DFT results

DFT-LDA gives an isolated Sb solute atom in Al$_7$Cu$_{24}$Sb in Pm-3m an enthalpy of solution of the dopant of 0.87 eV, a dopant ΔH$_{sol}$ at saturation of 0.87 eV, a volume change per dopant atom of 8.1 Å3 and an E$_b$ (solute–vacancy) of 0.35 eV. r²SCAN predicts that a dilute La solute in LaZr35 in P6/mmm has an enthalpy of solution of the dopant of 0.77 eV, a dopant ΔH$_{sol}$ at saturation of 0.77 eV, a volume change per dopant atom of 8.5 Å3 and an E$_b$ (solute–vacancy) of 0.69 eV. r²SCAN gives an isolated As solute atom in Co$_{16}$Si$_{15}$As in P1 an enthalpy of solution of the dopant of 0.64 eV, a dopant ΔH$_{sol}$ at saturation of 1.05 eV, a volume change per dopant atom of 3.1 Å3 and an E$_b$ (solute–vacancy) of 0.34 eV. r²SCAN predicts that an isolated Cr solute atom in CrNb$_{15}$C$_{16}$ in Im-3m has an enthalpy of solution of the dopant of 0.45 eV, a dopant ΔH$_{sol}$ at saturation of 0.45 eV, a volume change per dopant atom of -3.0 Å3 and an E$_b$ (solute–vacancy) of 0.19 eV. r²SCAN predicts that a dilute W solute in Zr7WB16 in P6/mmm has an enthalpy of solution of the dopant of -0.28 eV, a dopant ΔH$_{sol}$ at saturation of 0.82 eV, a volume change per dopant atom of -6.0 Å3 and an E$_b$ (solute–vacancy) of 0.92 eV.